First-principles data

Task: estimate the HSE06 result for Sn2AgAuCu (No. 156).
Answer: mean atomic volume 21 A^3/atom

Task: estimate the r²SCAN result for SnIn4Se8 (No. 160) (-1.5% strain applied along the [1-100] axis).
Answer: total energy per atom referenced to zero strain 0.782 meV atom⁻¹ and uniaxial stress σ (positive in tension) -0.595 GPa

Q: What does MEAM (force field) give for FeCoNi4 (Pmmm)?
A: The lowest Γ-point phonon frequency excluding acoustic modes (imaginary reported as negative) is 107.7 cm-1.

Q: What does r2SCAN+rVV10 give for PdGeTe3 (No. 12)?
A: The median of the energy distribution of optical transitions is 2.347 eV.